crystal  space group  theory  remark  highest optical phonon frequency at Γ [cm⁻¹]
Pb2GeSe3  P-3m1  PBE  without LO-TO splitting  160